First-principles data

At the TASK level, C4H3Cl2NS [P2_1/c] (1.5 GPa) shows a CBM effective mass of 2.13 mₑ.
According to HSE06, ordered LiCNSe0.5S0.5 [Pm] has a CBM effective mass of 1.29 mₑ.
At the r2SCAN level, ordered Hf0.25Zr0.25Ti0.5O2 [Pm] shows a CBM effective mass of 1.38 mₑ.
According to PBEsol, KCO2H [Cmcm] has a CBM effective mass of 2.02 mₑ.
According to r2SCAN, hexagonal CdTe (strained +1.5% in shear between [0001] and [11-20]) has a CBM effective mass of 0.09 mₑ. As measured, unstrained CdTe (phase not stated) has an electron mass of 0.096 m_e (conduction band minimum at k=0).
According to HSE06+D3, ZrS3 (zirconium sulfide) [Cmcm] (+1.5% strain along the [001] axis, no transverse cell relaxation) has a CBM effective mass of 0.73 mₑ.
According to PBEsol, MgZnC [P4222] has a CBM effective mass of 0.10 mₑ.
At the HSE06 level, GeSeO [P31] shows a CBM effective mass of 0.36 mₑ.
According to PBEsol, In2Ga3P5 [Cm] (+2.4% uniaxial strain along [010]) has a CBM effective mass of 0.08 mₑ.
At the GLLB-SC level, ordered Ga0.125Al0.875P0.25As0.75 [Pm] (-2% equibiaxial strain in (100)) shows a CBM effective mass of 0.33 mₑ.
At the PBEsol+D3(BJ) level, Ga7AlTeSe7 [P3m1] shows a CBM effective mass of 0.13 mₑ.
At the PBEsol level, KIn3P2Te2 [P-4m2] (remark: doubtful: the gap is so narrow that the bands may be inverted) shows a CBM effective mass of 0.10 mₑ.
At the SCAN level, C2 Ca1 O6 Sn1 [R-3] (+1.5% equibiaxial strain in (0001)) (remark: doubtful) shows a CBM effective mass of 1.23 mₑ.
According to LDA, B4 C1 Cl6 O1 [R3m] (0.5 GPa) has a CBM effective mass of 3.42 mₑ.
At the HISS level, C22H8S6 [P-1] (0.5 GPa) (remark: doubtful) shows a CBM effective mass of 7.39 mₑ.
At the r2SCAN level, Zr6MoWN12 [Cm] (+1.5% uniaxial strain along [010], other dimensions held) shows a CBM effective mass of 0.97 mₑ.
According to PBEsol, Hg3 Pb2 S1 Se4 [R3m] has a CBM effective mass of 0.16 mₑ.
At the r2SCAN+D3(BJ) level, C14H8S6 [P21/c] (at 4 GPa) shows a CBM effective mass of 1.57 mₑ.
According to EV93, C6H5ClN2 [P-1] (remark: doubtful) has a CBM effective mass of 6.62 mₑ.
According to rVV10, P [R-3m] (at 4 GPa) has a CBM effective mass of 0.29 mₑ. As measured, P (black phosphorus, Cmce) at ambient pressure has an electron mass of 0.103 m_e (single crystal, cyclotron mass, field perpendicular to bc plane, 1.3-3.2 meV, cyclotron resonance).
At the r2SCAN+D3(BJ) level, LiNb13O33 (lithium niobium oxide) [C2/m] (strained +0.75% in shear between [100] and [010]) (remark: doubtful: the cells may differ in a second way, such as a distortion that only some of them made, so their differences needn't come from the stated change) shows a CBM effective mass of 0.88 mₑ.
According to LDA, Kr [Fm-3m] has a CBM effective mass of 0.40 mₑ. When Kr (solid, Fm-3m) is measured, the electron mass is 0.5 m_e (from Wannier series of methyl iodide impurity, impurity absorption spectra).
At the SCAN+rVV10 level, Cu3 S3 Ta1 Te1 [R3m] (+2% strain along the [1-100] axis, no transverse cell relaxation) shows a CBM effective mass of 1.11 mₑ.
According to rVV10, C5H10N10O2 [P-1] (remark: doubtful: the cell isn't fully relaxed) has a CBM effective mass of 6.43 mₑ.
At the PBEsol level, InGaO3 (indium gallium oxide) [P6_1] (-1% [0001] uniaxial strain) shows a CBM effective mass of 0.32 mₑ.
According to MS-PBEl, Ge1 La1 N2 O2 Sc1 [P3m1] has a CBM effective mass of 0.64 mₑ.
According to r2SCAN+D3(BJ), As1 F1 S3 [Pc] (in the unit cell of PS3F) has a CBM effective mass of 0.82 mₑ.
At the PBEsol level, palmierite-type Ba3Nb2O8 (-0.5% equibiaxial strain in (0001)) shows a CBM effective mass of 0.43 mₑ.
According to HSE06, F6 Na3 Sb1 [R3] has a CBM effective mass of 1.11 mₑ.
At the EV93 level, Ag1 Cd1 S4 Sb1 [P1] shows a CBM effective mass of 0.58 mₑ.
At the SCAN level, Hg1 I1 In1 Te1 [P3m1] (+0.8% equibiaxial strain in (0001)) shows a CBM effective mass of 0.13 mₑ.
At the rVV10 level, C2Cl16Si6 [P-1] (remark: doubtful) shows a CBM effective mass of 1.20 mₑ.